First-principles data

- initially bare rutile GeO2(110), after adsorbing 8.4 HCl per nm², removal of one surface atom as GeCl4(g), 1.07 nm² cell: r2SCAN+rVV10 (remark: not checked against measurements; an upper bound; sensitive to the slab's thickness) minimum removal energy over the sites sampled, any ligands coming from the surface 1.25 eV
- AlN(10-10), with one OH on each top Al and one H on each top N, after replacing 4.3 OH per nm² by Br, removal of one surface atom as AlBr3(g), 0.93 nm² cell: rev-vdW-DF2//r2SCAN+rVV10 (remark: not checked against measurements; an upper bound; the starting surface has a lower form) minimum removal energy over the sites sampled, any ligands coming from the surface 6.31 eV
- GaN(10-10) whose top Ga and N atoms bear one F and one H respectively, with 3 F substituted for each of 2.0 N per nm², removal of one surface atom as GaF3(g), simulation cell with a 0.99 nm² cross-section parallel to the surface: RPBE//r2SCAN+rVV10 (remark: not checked against measurements; a rebuilt layer, which a real surface needn't reach; an upper bound) minimum removal energy over the sites sampled, any ligands coming from the surface 0.64 eV
- clean Si0.5Ge0.5(100)-p(2×2) with asymmetric dimers after uptake of 6.5 HF/nm², removal of one surface atom as SiF3(g), simulation cell with a 1.23 nm² cross-section parallel to the surface: r2SCAN+rVV10 (remark: not checked against measurements; a rebuilt layer, which a real surface needn't reach; an upper bound; one random arrangement of the alloy) minimum removal energy over the sites sampled, any ligands coming from the surface 3.06 eV
- ruthenium (10-10) surface, bare before adsorption, with 6.5 × 10¹⁴ Cl atoms/cm² adsorbed, removal of one surface atom as Ru(g), simulation cell with a 0.92 nm² cross-section parallel to the surface: RPBE//r2SCAN+rVV10 (remark: not checked against measurements; an upper bound; its electronic state is in doubt; r2SCAN+rVV10's magnetism here may be an artefact) minimum removal energy over the sites sampled, any ligands coming from the surface 6.74 eV
- Ge(100)-(2×1) + 1 Cl per dimer atom + 1.6 O/nm², removal of one surface atom as GeCl(g), simulation cell with a 1.28 nm² cross-section parallel to the surface: HSE06//r2SCAN+rVV10 (remark: not checked against measurements; a rebuilt layer, which a real surface needn't reach; an upper bound) minimum removal energy over the sites sampled, any ligands coming from the surface 4.00 eV
- bare In0.5Ga0.5As(110) following chlorine adsorption, 1.4 × 10¹⁴ cm⁻² Cl added, removal of one surface atom as In(g), simulation cell with a 1.46 nm² cross-section parallel to the surface: rev-vdW-DF2//r2SCAN+rVV10 (remark: not checked against measurements; a rebuilt layer, which a real surface needn't reach; an upper bound; the alloy is an ordered stand-in) minimum removal energy over the sites sampled, any ligands coming from the surface 4.26 eV
- 14.9 HF nm⁻² on initially bare 4H-SiC(11-20), removal of one surface atom as CF4(g), simulation cell with a 1.07 nm² cross-section parallel to the surface: r2SCAN+rVV10 (remark: not checked against measurements; a rebuilt layer, which a real surface needn't reach; an upper bound) minimum removal energy over the sites sampled, any ligands coming from the surface 11.28 eV